Calculated properties

FePd4Si2 (space group R-3m), cell parameters taken from FeRh4Si2 / BLYP / total magnetic moment per atom: 0.37 Bohr magnetons per atom
WNi4Al (space group F-43m) / HSE (remark: doubtful) / total magnetic moment per atom: 0.26 Bohr magnetons per atom
CrNi4Au3 (space group I4/mmm) / r²SCAN / total magnetic moment per atom: 0.75 Bohr magnetons per atom
VCu3 (space group Pm-3m), cell parameters taken from VIr3 / HSE / total magnetic moment per atom: 0.97 Bohr magnetons per atom
Co2Ni2Cu3 (space group Imm2), -1% uniaxial strain along [001] / HSE / total magnetic moment per atom: 0.79 Bohr magnetons per atom
Fe13Ge3 (space group Pm-3m), ε_[110] = +1.5%, uniaxial / HSEsol / total magnetic moment per atom: 2.28 Bohr magnetons per atom
V5Ru4Co (space group P4/mmm), (001) biaxial strain, ε = -2.25% / SCAN+rVV10 / total magnetic moment per atom: 0.51 Bohr magnetons per atom
TaCo4Au (space group F-43m) / r²SCAN (remark: doubtful) / total magnetic moment per atom: 0.99 Bohr magnetons per atom
Rh6MnCuGa8 (space group I4/mmm) / r²SCAN / total magnetic moment per atom: 0.16 Bohr magnetons per atom
LiZrCoSi (space group P-43m) / HSE / total magnetic moment per atom: 0.25 Bohr magnetons per atom
Ce2HfN2S2 (space group I4/mmm) / PBEsol+SOC / total magnetic moment per atom: 0.26 Bohr magnetons per atom
MnFe5GeGa (space group Amm2), ε_[010] = +0.5%, uniaxial / HSE / total magnetic moment per atom: 2.33 Bohr magnetons per atom
Ba6Mn2N6O (space group R-3) / r²SCAN / total magnetic moment per atom: 0.13 Bohr magnetons per atom
LaMnTiSn2 (space group I-4m2) / r²SCAN (remark: doubtful) / total magnetic moment per atom: 0.44 Bohr magnetons per atom
PbSrCrSnO6 (space group F-43m), cell parameters taken from BaSrCrSnO6 / GGA-PBEsol / total magnetic moment per atom: 0.20 Bohr magnetons per atom
CrFe5Al4 (space group P4/mmm), +2.25% [001] uniaxial strain, lateral dimensions fixed / GGA-PBEsol (remark: doubtful) / total magnetic moment per atom: 0.14 Bohr magnetons per atom